Calculated properties

We ran r2SCAN-D4/SMD//B3LYP-D4 on the reaction of HOCl with SiH(OH)₂(SiH₃) in water to give HCl and Si(OH)₃(SiH₃) (pure water as a continuum only, non-dissociated solutes at 1 mol/L) (remark: checked against only a few measurements) and found that its ΔG at 25 °C is -365.8 kJ mol⁻¹.
We ran PBE0-D3(BJ)/SMD//B3LYP-D4 on the reaction of H₂O₂ with SiF(OH)₃ in water to give H₂O and SiF(OH)₂(OOH) (pure water as a continuum only, non-dissociated solutes at 1 mol/L) (remark: checked against only a few measurements) and found that its ΔG at 25 °C is 31.6 kJ mol⁻¹.
We ran DLPNO-CCSD(T)/CBS//B3LYP-D4 plus ωB97M-V/SMD solvation on the reaction of HCl with Al(OH)₂(PH₂)(H₂O) in water to give PH₃ and AlCl(OH)₂(H₂O) (pure water as a continuum only, non-dissociated solutes at 1 mol/L) (remark: checked against only a few measurements) and found that its ΔG at 25 °C is -131.0 kJ mol⁻¹.
When the reaction of H₃PO₄ with Ge(OH)(OGeOH) in water to give P(O)(OH)₂(OGeOH) and Ge(OH)₂ (pure water as a continuum only, non-dissociated solutes at 1 mol/L) is calculated with LC-ωPBE-D3(BJ)/SMD//B3LYP-D4 (remark: checked against only a few measurements), the ΔG at 25 °C is -16.0 kJ mol⁻¹.
When the reaction of H₂O₂ with SiF₂(OH)(GeH₃) in water to give H₂O and SiF₂(OH)(OGeH₃) (pure water as a continuum only, non-dissociated solutes at 1 mol/L) is calculated with ωB97M-V/SMD//B3LYP-D4 (remark: checked against only a few measurements), the ΔG at 25 °C is -471.5 kJ mol⁻¹ and the electronic reaction energy ΔE is -486.0 kJ mol⁻¹.
We ran r2SCAN-D4/SMD//B3LYP-D4 on the reaction of HOCl with GeH(OH)₂(GeH₃) in water to give HCl and GeH(OH)₂(OGeH₃) (pure water as a continuum only, non-dissociated solutes at 1 mol/L) (remark: checked against only a few measurements) and found that its ΔG at 25 °C is -285.8 kJ mol⁻¹.
When the aqueous reaction HF + Si(NH2)3(NHSiF3) → SiF4 + Si(NH2)4 (undissociated molecules at 1 mol/L in pure water, no explicit solvent) is calculated with ωB97M-V/SMD//B3LYP-D4 (remark: checked against only a few measurements; the continuum hydrates HF too weakly), the ΔG at 25 °C is -30.4 kJ mol⁻¹ and the electronic reaction energy ΔE is -21.5 kJ mol⁻¹.
We ran ωB97M-V/SMD//B3LYP-D4 on the reaction of H₂O₂ with SiF(OH)(OSiH₃)₂ in water to give SiF(OH)(OOH)(OSiH₃) and SiH₃(OH) (pure water as a continuum only, non-dissociated solutes at 1 mol/L) (remark: checked against only a few measurements) and found that its ΔG at 25 °C is 34.1 kJ mol⁻¹ and its electronic reaction energy ΔE is 34.6 kJ mol⁻¹.
When the reaction of Br₂ with GeH₂(GeH₃)₂ in water to give GeH₃Br and GeH₂Br(GeH₃) (pure water as a continuum only, non-dissociated solutes at 1 mol/L) is calculated with ωB97M-V/C-PCM//B3LYP-D4 (remark: checked against only a few measurements), the ΔG at 25 °C is -228.8 kJ mol⁻¹.
When the reaction of HCl with Ge(OH)₂(GeH₃)(OGeH₃) in water to give GeH₃(OH) and GeCl(OH)₂(GeH₃) (pure water as a continuum only, non-dissociated solutes at 1 mol/L) is calculated with PBE0-D3(BJ)/SMD//B3LYP-D4 (remark: checked against only a few measurements), the ΔG at 25 °C is -44.9 kJ mol⁻¹.
When the reaction H₂O + [Si(O)(OSiH₃)₃]⁻ → SiH₃(OH) + [Si(O)(OH)(OSiH₃)₂]⁻ in aqueous solution (pure water as a continuum only, non-dissociated solutes at 1 mol/L) is calculated with PBE0-D3(BJ)/SMD//B3LYP-D4 (remark: checked against only a few measurements), the ΔG at 25 °C is 9.4 kJ mol⁻¹.
When the reaction of H₂O₂ with SiH₃(OH) in water to give H₂O and SiH₂(OH)₂ (pure water as a continuum only, non-dissociated solutes at 1 mol/L) is calculated with ωB97M-V/SMD//B3LYP-D4 (remark: checked against only a few measurements), the ΔG at 25 °C is -441.7 kJ mol⁻¹ and the electronic reaction energy ΔE is -459.1 kJ mol⁻¹.
When HF + Si(OH)₃(Ge(GeH₃)₃) → SiF(OH)₃ + GeH(GeH₃)₃ (in water) (pure water as a continuum only, non-dissociated solutes at 1 mol/L) is calculated with ωB97M-V/SMD//B3LYP-D4 (remark: checked against only a few measurements; the continuum hydrates HF too weakly), the ΔG at 25 °C is -135.3 kJ mol⁻¹ and the electronic reaction energy ΔE is -117.1 kJ mol⁻¹.
When the aqueous reaction HOCl + Si(OH)2(SiH3)2 → HCl + Si(OH)2(SiH3)(OSiH3) (undissociated molecules at 1 mol/L in pure water, no explicit solvent) is calculated with PBE0-D3(BJ)/SMD//B3LYP-D4 (remark: checked against only a few measurements), the ΔG at 25 °C is -435.6 kJ mol⁻¹.
We ran ωB97M-V/C-PCM//B3LYP-D4 on the reaction of H₂O₂ with Sn(OH)₃(NHSnF₃) in water to give SnF₃(OOH) and Sn(OH)₃(NH₂) (pure water as a continuum only, non-dissociated solutes at 1 mol/L) (remark: checked against only a few measurements) and found that its ΔG at 25 °C is 25.7 kJ mol⁻¹.
When the aqueous reaction HCl + ZrF3(OSi(OH)3) → Si(OH)4 + ZrF3Cl (undissociated molecules at 1 mol/L in pure water, no explicit solvent) is calculated with r2SCAN-D4/SMD//B3LYP-D4 (remark: checked against only a few measurements), the ΔG at 25 °C is -14.7 kJ mol⁻¹.